Calculated properties

TiIrO$_{4}$ [I$\bar{4}$m2], neutral antisite Ir on the Ti sublattice, vs. pure elements, 30 atoms/cell / DFT (PBE) / formation energy 7.3 eV
Ti$_{2}$NbTa$_{2}$C$_{5}$ [Cm], neutral Ti monovacancy (site 2 of 2), vs. pure elements, 30 atoms/cell / DFT (PBE) / formation energy 5.9 eV